{"compound": "methylated a-SiO2 slab modeling SiOCH, bearing 2.8 Si-CH3 groups and 1.4 OH groups per nm²", "system": "TiBr4 adsorbed, 1.45 nm² of surface per supercell", "method": "ωB97M-V//r²SCAN+rVV10", "remark": "not checked against measurements; one patch of a glass that a learned potential made; the slab may have a lower form", "energy of molecular adsorption, with negative values meaning bound [eV]": -0.63}
{"compound": "adsorbate-free Ru(0001)", "system": "C atom (bonded to H and 2 C; one of 2 alike) of intact adsorbed MgCp2, coverage = 0.99/nm2", "method": "r²SCAN ΔSCF on r²SCAN+rVV10 geometries", "remark": "not checked against measurements; partly dissociated, with a bond stretched by over 18%", "core-level C 1s binding-energy shift (relative to C bonded to H, 2 C and Mg in gaseous MgCp2, after adding the adsorbate-free surface's work function) [eV]": -0.57, "initial-state part of the C 1s shift (relative to C bonded to H, 2 C and Mg in gaseous MgCp2, after adding the adsorbate-free surface's work function) [eV]": 2.11, "final-state (screening) part of the C 1s shift (relative to C bonded to H, 2 C and Mg in gaseous MgCp2, after adding the adsorbate-free surface's work function) [eV]": -2.68}
{"compound": "aqueous cleavage of the Si-H bond of Si(SiH3)3-H (a cluster model of silicon) by water (helped by F⁻)", "system": "3 additional explicit H₂O, etchant at 1 mol L⁻¹, associative reaction path", "method": "r²SCAN-D4/SMD//B3LYP-D4", "remark": "this method missed its lab check; the change with temperature is unreliable", "log10 of the Eyring rate constant per bond (s⁻¹) at 80 °C and 1 M etchant": -8.2}
{"compound": "perovskite SrTiO3", "system": "(111) film at -2% biaxial strain, space group P-1", "method": "r²SCAN+rVV10", "remark": "not checked against measurements", "strain energy relative to the unstrained cell [meV per formula unit]": 55.1, "mean in-plane stress (positive for tension) [GPa]": -7.9}
{"compound": "BP", "space_group": "F-43m", "system": "As on P's site at the coherent twin boundary on (111), a rotation twin, charge 0", "method": "PBEsol on rescaled r²SCAN geometries (VASP)", "remark": "not checked against measurements", "E_seg at the site nearest the fault plane, negative for binding [eV]": -0.046}
{"compound": "In+Nb co-substituted Hf0.5Zr0.5O2 with the tetragonal P42/nmc structure (cation-site fractions: 12.5% In, 12.5% Nb)", "system": "fully relaxed Hf12Zr12In4Nb4O64 supercell, one special quasi-random structure", "method": "LDA", "remark": "not checked against measurements; the cell is held, and may deform if free", "one third of the trace of the optical dielectric tensor": 5.53}
{"compound": "amorphous Ga2O3", "system": "O vacancy (charge +1; the missing O was bonded to 3 Ga; nearest metals Ga at 1.6 Å, Ga at 2.8 Å, Ga at 2.9 Å, Ga at 3.2 Å and Ga at 3.3 Å)", "method": "HSE06", "remark": "not checked against measurements; a learned potential made the glass", "energy of charge state q minus the mean energy of states q−1 and q+1 (q is never stable when positive) [eV]": 0.58}
{"compound": "Ga-O bond breaking by H3PO4(aq) in Ga2O3 modeled as a Ga(OH)F(H2O)-OGa(OH)2(H2O) cluster", "system": "3 additional explicit H₂O, etchant at 1 mol L⁻¹, path starting with binding of the new group at the metal center", "method": "ωB97M-V/SMD//B3LYP-D4", "remark": "this method missed its lab check; includes the metal's uptake of water; the metal may hold too few waters; forms with a further bridge, which can be much lower, were left out", "electronic energy of the pre-reaction complex with respect to the separated reactants [kJ mol⁻¹]": -84.0, "electronic energy of the first transition state (Ga–O bond formation with hydrogen transfer) with respect to the isolated reactants [kJ mol⁻¹]": -74.7, "electronic energy, with respect to the isolated reactants, of the intermediate with the bond unbroken and a new group other than H2O bound to the metal centre [kJ mol⁻¹]": -136.5, "electronic energy change from the isolated reactants to transition state 2 (Ga-O bond dissociation) [kJ mol⁻¹]": -80.6, "relative electronic energy of the product complex (separated reactants set to zero) [kJ mol⁻¹]": -95.5}
{"compound": "Si(100)-(2×1), with one H on each dimer atom", "system": "band of the rock of CH3 bonded to N (mixed with the rock of CH3 bonded to C; the lower in wavenumber of 2 such; 5 modes per cell) at the reacting site after the step Si-H* + Hf(NEtMe)4 → Si-Hf(NEtMe)3* + HNEtMe, 1.2 nm² cell", "method": "PBEsol", "remark": "not checked against measurements; the product may have lower forms; rough, from few k-points", "infrared band strength per cell, summed over the two in-plane axes [km/mol]": 13}
{"compound": "amorphous Si3N4 with surface densities of 4.3 NH2 and 4.3 NH per nm²", "system": "diethyl disulfide adsorbed, 1.16 nm² of surface per supercell", "method": "transition-state theory on r²SCAN+rVV10", "remark": "not checked against measurements; one patch of a glass that a learned potential made; the slab has a lower form", "Arrhenius desorption activation energy of the intact molecule at 250 °C [eV]": 0.62, "log10(ν_des / s⁻¹) for desorption of the intact molecule at 250 °C": 17.0, "log10 of the rate coefficient for molecular desorption in s⁻¹ at 150 °C": 9.6, "log10 of the rate coefficient for molecular desorption in s⁻¹ at 250 °C": 11.1, "log10 of the rate coefficient for molecular desorption in s⁻¹ at 350 °C": 12.0, "log10 of the rate coefficient for molecular desorption in s⁻¹ at 450 °C": 12.7}
{"compound": "amorphous phosphosilicate with a 1:8 phosphorus-to-silicon atom ratio (represented by Si32P4O74)", "system": "one CH4 molecule, at the minimum-energy site of one simulation cell, centre 3.19 Å from the closest atom of the guest-free glass, closest contact H···O = 2.63 Å", "method": "r²SCAN on r²SCAN+rVV10 geometries", "remark": "not checked against measurements; the glass is a bond-switching model", "energy of solution from the gas phase (negative if energetically favourable) [eV]": -0.09}
{"compound": "gaseous PCl2(NCO)", "system": "name: dichloro(isocyanato)phosphine", "method": "ωB97M-V//ωB97X-D3(BJ)", "remark": "not checked against measurements", "ionisation energy (vertical) [eV]": 10.18, "adiabatic ionisation potential (AIP) [eV]": 9.53, "EA_ad [eV]": 1.38, "anion VDE [eV]": 3.63}
{"compound": "a-Al2O3 with an OH site density of 7.2 sites/nm²", "system": "reaction OH* + Hthd → thd* + H2O (Hthd = 2,2,6,6-tetramethyl-3,5-heptanedione (enol)), 2.22 nm² of surface per supercell", "method": "r²SCAN+rVV10", "remark": "one patch of a glass that a learned potential made; the slab has a lower form", "atoms-in-molecules (AIM) charge of the reacting Al atom at the transition state [e]": 2.60, "atoms-in-molecules (AIM) charge of the reacting H atom at the transition state [e]": 0.66}
{"compound": "gaseous GeMe3(OSiMe3)", "system": "name: trimethyl(trimethylsiloxy)germane", "method": "ωB97X-D3(BJ)", "distance from central Ge to ligand C [Å]": 1.945, "internuclear separation R(Ge–O) [Å]": 1.783, "smallest ∠(C–Ge–C) [°]": 111, "maximum C-Ge-C angle [°]": 112, "narrowest C–Ge–O angle [°]": 105, "largest C–Ge–O bond angle [°]": 109}
{"compound": "one W atom on free-standing monolayer 1H-MoTe2 with one Mo vacancy", "method": "r²SCAN+rVV10", "remark": "not checked against measurements; a trap on the path costs more to leave; leaving the opening costs more", "energy barrier for passing through the monolayer from the landing site [eV]": 0.12}
{"compound": "cubic In2O3", "system": "F(O)–F(i) center, defect charge +1, electron spin 1/2, point symmetry ~C1", "method": "PBEsol on HSE06 geometries", "total spin population on the F atoms [electrons]": 0.03, "total spin population on the In atoms [electrons]": 0.00, "total spin population on the O atoms [electrons]": 0.97}
{"compound": "amorphous InGaZnO_x (In/Ga/Zn molar ratio 3/1/1)", "system": "O atom (neighbours Zn at 1.98 Å (which has 5 O), Zn at 2.05 Å (5 O), In at 2.08 Å (5 O), In at 2.46 Å (6 O)), defect-free quenched configuration #1, spectral broadening 1 eV, measured ZnO peak used as the energy calibration standard", "method": "LAK with a full core hole on r²SCAN geometries", "remark": "not checked against measurements; a learned potential made the glass", "cross section at the 1st of 3 maxima in the O K-edge NEXAFS spectrum [Mb]": 1.03, "O K-edge XANES peak height (absolute cross section, 2nd of 3 peaks) [Mb]": 0.56, "σ_peak (O K-edge XAS, peak 3 of 3) [Mb]": 0.41}
{"compound": "the aqueous cleavage of the Si-N bond of Si(OH)2F-NHSiH3 (a cluster model of silicon nitride) by H3PO4", "system": "3 further explicit waters, etchant at 1 mol/L, associative path", "method": "ωB97M-V/SMD//B3LYP-D4", "remark": "this method missed its lab check", "electronic energy of the pre-reaction complex with respect to the separated reactants [kJ mol⁻¹]": -51.4, "electronic energy of transition state 1 (silicon–oxygen bond formation) referenced to the infinitely separated reactants [kJ mol⁻¹]": -41.0, "electronic energy of the first intermediate (adduct) relative to the separated reactants [kJ mol⁻¹]": -50.1, "electronic energy of the hydrogen-transfer transition state (TS2) referenced to the infinitely separated reactants [kJ mol⁻¹]": -36.3, "electronic energy ΔE of intermediate 2 (adduct) referenced to the free reactants [kJ mol⁻¹]": -82.8, "electronic energy ΔE of the third TS (rupture of the Si–N bond) measured from the isolated reactants [kJ mol⁻¹]": -54.3}
{"compound": "the reaction Al(N(CH3)2)Cl2* → Al(N(CH3)2)Cl* + Cl* on Al/Sc-terminated Al3Sc(111)", "method": "harmonic transition-state theory on RPBE//rev-vdW-DF2", "log10 of the forward rate constant in s⁻¹ at 200 °C": 10.3, "log10 of the forward rate constant in s⁻¹ at 300 °C": 10.8, "log10 of the forward rate constant in s⁻¹ at 400 °C": 11.2, "log10(k_rev/s⁻¹) at 300 °C, per site at unit coverages": 8.8, "log10 of the probability of reaction per surface impingement from the gas at 300 °C": -0.8}
{"compound": "amorphous InGaZnO_x (In/Ga/Zn molar ratio 5/1/3)", "system": "Zn atom (bonded to 4 O at 1.91 to 2.06 Å), melt-quench model no. 4, without defects", "method": "LAK on r²SCAN geometries", "remark": "such values missed their lab check; a learned potential made the glass; the sign means little, as η is near 1", "⁶⁷Zn quadrupole coupling C_Q (eQV_zz/h) [MHz]": 17.9}
{"compound": "Sr and Ti co-doped wurtzite GaN (12.5% and 12.5% of cation sites, respectively)", "system": "cell relaxed to zero stress, single Ga36Sr6Ti6N48 SQS, all units switched together via the layered hexagonal phase", "method": "r²SCAN+rVV10", "volume per cation site at the transition state [Å³]": 24.22, "saddle-point c/a ratio": 1.372, "computed band-gap energy (at the transition state) [eV]": 1.44}
{"compound": "the reaction CH2C(CH)O* → CH2CO* + CH* on Ni(111)", "method": "RPBE//rev-vdW-DF2", "reaction barrier measured from the adsorbed reactant [eV]": 0.49}
{"compound": "vapor-phase elimination of atomic F from TeF4 to give TeF3", "method": "r²SCAN-D4//ωB97X-D3(BJ)", "remark": "not checked against measurements", "bond dissociation energy at 0 K [eV]": 4.38}
{"compound": "gaseous La(NHMe)2", "system": "name: bis(methylamido)lanthanum", "method": "ωB97M-V//ωB97X-D3(BJ)", "remark": "not checked against measurements", "adiabatic ionization potential with rearrangement of the cation [eV]": 4.56}
{"compound": "gas-phase dissociation GaMe3(PH3) → GaMe3 + PH3", "method": "ωB97M-V//ωB97X-D3(BJ)", "remark": "not checked against measurements", "bond dissociation energy at 0 K [eV]": 0.25}
{"compound": "eta2-CuAl", "method": "RPBE + Boltzmann transport", "remark": "the same calculation in r2SCAN missed its lab check", "effective electron mean free path at 295 K, ρλ divided by phonon-limited ρ, along a (xx) [nm]": 22.3, "λyy (ρλ/ρph) at 295 K, along b [nm]": 24.2, "electron mean free path at 295 K (zz), ρλ divided by phonon-limited resistivity [nm]": 22.0, "current-weighted mean free path λxx at 295 K (along a) [nm]": 24.1, "current-weighted electron mean free path at 295 K, yy, along b [nm]": 25.0, "current-weighted electronic mean free path (zz) at T = 295 K [nm]": 23.8}
{"compound": "Gd,Si-codoped t-HfO2 (P42/nmc) with 6.25% Gd and 3.12% Si on the cation sublattice and 1.56% of O sites vacant for charge compensation", "system": "fully relaxed Hf29Gd2SiO63 supercell, one special quasi-random structure", "method": "HSE06", "remark": "the same calculation in r2SCAN+rVV10 missed its lab check; the tetragonal cell is distorted, and is tetragonal only on average; the cell is held, and may deform if free", "one third of the trace of the static dielectric tensor at fixed strain": 29.2, "minimum principal static dielectric constant (clamped, constant strain)": 21.5, "intermediate principal value of the clamped static dielectric tensor": 29.9, "highest principal component of the static clamped-strain permittivity": 36.2}
{"compound": "In-Zn-O in the amorphous phase (In:Zn at. ratio 1:5)", "system": "hydroxyl's O at interstitial H (charge -1; with two electrons trapped on metals)", "method": "r²SCAN ΔSCF", "remark": "a learned potential made the glass; without the cell's charged background, about 0.2 eV higher per unit of positive charge; most sites may ionize in a larger cell; some sites include a lasting rearrangement of the glass; most sites are probably less stable than at charge +1", "average O 1s chemical shift from the mean oxygen binding energy in the defect-free film (8 sites) [eV]": 1.01, "O 1s core-level binding energy shift relative to the O average in the defect-free film (minimum over 8 sites) [eV]": 0.10, "O 1s BE shift vs. the defect-free film's O mean (highest of 8 sites) [eV]": 1.47, "O 1s XPS binding energy shift from the oxygen average of the defect-free film, mean of the 3 sites coordinated to 1 In and 2 Zn [eV]": 1.20, "ΔEB(O 1s) relative to the O average in the defect-free film (mean of the 3 sites coordinated to 3 Zn) [eV]": 1.01}
{"compound": "ZrO2(-111) (monoclinic, hydroxylated, bridging OH at 4.5 nm⁻²)", "system": "Si atom (in C3H7Cl2Si; bonded to C and 2 Cl, and to 2 O of the surface) of reacted Si(nPr)Cl3 (split into C3H7Cl2Si (on O and Zr) and Cl (on Zr)), coverage = 0.75/nm2", "method": "HSE06 ΔSCF on r²SCAN+rVV10 geometries", "remark": "its lab check passed, but had no case like this; other products may be lower", "Si 2p3/2 core ionization energy (relative to the vacuum level of the surface with no adsorbate, calibrated using one experimental peak) [eV]": 107.41}
{"compound": "cubic diamond (C)", "system": "Au(C) defect, defect charge -1, spin moment 2 μB, concentration 1·10²⁰ cm⁻³, neglecting scattering by free electrons and holes", "method": "PBEsol (partly with r²SCAN force constants) + T-matrix and Boltzmann transport", "remark": "the same calculation in r2SCAN missed its lab check on dopants that give free carriers; leaves out scattering by the defect's spin or reorientation; rough, as its spin state depends on the k-points", "relative decrease in lattice thermal conductivity κL at 300 K [%]": 88, "increase in thermal resistivity at 300 K [m K/kW]": 3.2}
{"compound": "reaction AlCpI* → AlI* + (Cp)* on Al-terminated θ-CuAl2(001)", "method": "rev-vdW-DF2", "remark": "this method puts whole depositions too far uphill", "reaction energy at infinite separation of the adsorbed species [eV]": -0.03}
{"compound": "m-HfO2", "system": "Ta(i) defect, M_tot = 0 μ_B at q = +5, M_tot = 1 μ_B at q = +4", "method": "DD-r²SCAN", "remark": "the same atoms are lower as another defect; an unsure charge correction", "configuration-coordinate difference ΔQ between the q = +5 and q = +4 equilibrium geometries [amu^½ Å]": 2.13, "largest single-atom relaxation between charge states +5 and +4 [Å]": 0.10}